{"compound": "LaPtGe₂Al", "space_group": "I4mm, No. 107", "method": "r2SCAN", "mass density [g cm⁻³]": 8.339, "average nearest-neighbor distance ⟨dNN⟩ [Å]": 2.643, "unit-cell parameter a [Å]": 4.508, "c-axis length [Å]": 9.923, "average of the 5 shortest interatomic distances from the Al site [Å]": 2.607}
{"compound": "Ti₅Cu₃", "space_group": "Im3̄m, No. 229", "method": "r2SCAN", "average DOS within approximately ±0.2 eV of the Fermi level [states/eV per atom]": 1.665}
{"compound": "SrGeNb₂O₈", "space_group": "C2/m, No. 12", "method": "r2SCAN", "E_f [eV/atom]": -2.66}
{"compound": "HgF2", "space_group": "Pnma", "method": "PET-MAD-S 1.6 (machine-learned potential)", "E_f [eV/atom]": -1.62, "experimental value": "HgF2 (Fm-3m): formation enthalpy = -105 kcal/mol (298 K)"}
{"compound": "SnTaNbS₄O₂", "space_group": "Cm, No. 8", "method": "mTASK", "average DOS within approximately ±0.4 eV of the Fermi level [states/eV per atom]": 0.222}
{"compound": "MgSnS₂", "space_group": "P6₃mc, No. 186", "method": "rVV10", "remark": "without LO-TO splitting", "ω_max(Γ) [cm^-1]": 365}
{"compound": "ScAuPb", "space_group": "F-43m", "method": "PBEsol", "bulk modulus B [GPa]": 89}
{"compound": "ZrSn₃S₅Se₃", "space_group": "R3m, No. 160", "method": "MACE-MPA-0 (machine-learned potential)", "V/N [Å³ per atom]": 25.5}
{"compound": "Cu₃AgGe₂Se₂Te₄", "space_group": "P1, No. 1", "method": "PET-OMat-S (machine-learned potential)", "GH [GPa]": 15.14, "VRH-averaged elastic modulus E [GPa]": 41.12, "highest Γ-point phonon frequency of the simulation cell [cm^-1]": 217.7, "Ag₂GeSeTe₂–Cu₂GeSeTe₂ mixing energy (Cmc21 endmembers as reference) [meV atom⁻¹]": 3.523, "νH": 0.358, "longitudinal wave velocity of the polycrystalline aggregate [km/s]": 3.457}
{"compound": "AgTlSe2O8", "space_group": "C2/m", "method": "PET-MAD-S 1.6 (machine-learned potential)", "V/N [Å³ per atom]": 15.1}
{"compound": "PbGe₃", "space_group": "R3m, No. 160", "method": "LDA", "E_f [eV/atom]": 0.16}
{"compound": "CdMnCr₄Se₈", "space_group": "F4̄3m, No. 216", "method": "PBEsol", "lowest optical-branch frequency at the BZ center (negative for an imaginary mode) [cm^-1]": 80.28}
{"compound": "TaCr2", "space_group": "Fd-3m", "system": "+1% uniaxial strain along [111]", "method": "LAK", "average DOS within approximately ±0.2 eV of the Fermi level [states/eV per atom]": 0.785, "strain energy Es [meV atom⁻¹]": 1.151, "σ_uniaxial (tensile > 0) [GPa]": 2.586}
{"compound": "Zn2SiO4", "space_group": "I-42m", "method": "PBEsol", "direction-averaged hole mass mh (harmonic mean) [m₀]": 1.761, "GH [GPa]": 35.28, "VRH-averaged elastic modulus E [GPa]": 95.41, "single-crystal elastic constant C11 [GPa]": 138.5, "single-crystal elastic constant C12 [GPa]": 87.45}
{"compound": "Ti₃TaIn₂", "space_group": "P4/mmm, No. 123", "method": "PBEsol", "single-crystal elastic constant C33 [GPa]": 150.1, "single-crystal elastic constant C44 [GPa]": 91.70, "polarization-averaged intraband plasma energy [eV]": 3.124, "Drude plasma frequency for light polarized in the basal plane [eV]": 3.724, "c-axis unscreened plasma energy [eV]": 1.238, "direction-averaged ρλ [10⁻¹⁶ Ω m²]": 19.14}
{"compound": "Ge2PtS6", "space_group": "C2/m", "method": "rVV10", "remark": "doubtful", "average electron effective mass [m₀]": 0.58}